| formula | space group | system | theory | result |
|---|---|---|---|---|
| Be3Ge2SiAs6 | I-42d | - | r²SCAN+rVV10 | shear elastic modulus 60 GPa; Young modulus 145 GPa |
| HfTaB4 | Cmcm | - | r2SCAN | formation energy -0.89 eV per atom |
| BaAl4 | I4/mmm | neutral Al vacancy | r²SCAN with the RPA's correction | formation energy of a neutral vacancy of the highest-electronegativity element, including the random phase approximation correction 1.41 eV |
| Na2TiTeO6 | R3 | - | DD-r²SCANH with spin-orbit coupling | calculated E_gap 5.80 eV |
| strontium gallium tantalate | I4/m | - | r2SCAN | density 7.07 g/cm3; E_compound − E_competing phases -35 meV per atom; atomization energy per atom 6.19 eV per atom |
| Co2HfGa | Fm-3m | (210) surface | r2SCAN | γ_surf 2.53 J/m2 |
| Li7Sr4CuSi4O16 | P-4 | - | HSE06 | calculated E_gap 4.26 eV |
| MgTi3C2N2 | P4/mmm | - | r2SCAN | density 4.62 g/cm3; atomization energy per atom 6.23 eV per atom; total DOS at the Fermi energy 0.13 per eV per atom |
| Li3BiW4O16 | P2/c | - | r²SCAN+U | cell volume per atom 11.5 Å³/atom |
| TaRe | Pm-3m | (110) surface | r2SCAN | γ_surf 3.46 J/m2 |
| Li6Cu4Be5Sn4SiS20 | I-4 | nickel substitutional on copper (NiCu) | the study of a defect (r²SCAN, against HSE06's band edges) | defect formation energy at mid-gap under the most favorable growth conditions 0.86 eV |
| K4Cu2Te2S | C2/c | nickel substitutional on copper (NiCu) | the study of a defect (r²SCAN, against HSE06's band edges) | defect formation energy at mid-gap under the most favorable growth conditions 0.85 eV |